We ran r2SCAN on HSE06 geometries on interstitial Mo (Mo_i) in 4H-CSi (polytype 4H, defect charge +3, total spin 3/2, point group close to C3v) (remark: the ground state is unsure) and found that its net spin on all the C atoms is 1.18 electrons, its net spin on all the Mo atoms is 1.46 electrons and its net spin on all the Si atoms is 0.36 electrons.